{"compound": "ordered WSi0.5Ge0.5", "space_group": "Pmmm", "method": "r²SCAN", "density [g/cc]": 13.05, "nearest-neighbor distance averaged over all atoms [Å]": 2.575, "a [Å]": 3.254, "b-axis lattice constant [Å]": 3.991, "length of lattice vector c [Å]": 4.589, "⟨d_NN⟩ (W site, 12-fold coordination) [Å]": 2.810}
{"compound": "yttrium gold germanide (Y3Au2Ge)", "space_group": "P4/mmm", "method": "PBEsol", "intrinsic resistivity at 300 K [μΩ cm]": 62}